First-principles data

At the HSE06 level, potassium substituting for aluminum in cubic aluminum antimonide (AlSb) in No. 216 (remark: this charge state isn't settled) shows a distance from the K atom to its nearest neighbour, Sb (charge +1) of 3.15 Å and a displacement of the K atom from the lattice site (charge +1) of 1.43 Å.